Simulation summary

compound	system	theory	remark	smallest eigenvalue of the static dielectric tensor	intermediate principal component of the diagonalized static dielectric tensor	largest principal static dielectric constant
CaTiO3 perovskite	(001) film at +2% biaxial strain, space group Pmn21, pseudocubic axes a ≤ b, single domain at 0 K and fixed strain	r2SCAN+rVV10 with PBEsol's Born charges and ε∞	this method missed its lab check; the cell is polar, so this may be a frozen ferroelectric's response; r2SCAN+rVV10 overestimates undoped CaTiO3's permittivity	54.0	78.9	82.3